First-principles data

| formula | space group | case | functional | calculated widest gap near the Fermi level [eV] | calculated gap between filled and empty levels [eV] |
|---|---|---|---|---|---|
| RbTlCdSe2 | C2/m | Pb substituting for Tl, 16.7% Pb | r²SCAN+rVV10 | 1.256 | 0.000 |
| cubic Cs₂SrCdCl₆ | Fm-3m, No. 225 | neutral vacant Cl site (Va_Cl), 30-atom supercell | r²SCAN+D4 | 2.227 | 0.786 |
| trigonal MgCd₅S₅Se | P3m1, No. 156 | - | PBEsol | 0.851 | 0.851 |
| monoclinic In₂Ga₃AlSb₆ | Pm, No. 6 | neutral vacant Ga site (Va_Ga) (site 2 of 3), 24-atom supercell | HSE06 | 0.508 | 0.000 |